DFT results

Compound, Symmetry, Functional, Formation energy per atom [eV atom⁻¹]
TaRuAl, Imma, r2SCAN, -0.4
trigonal Mo2Sn2PtS10, #164, rVV10, -0.5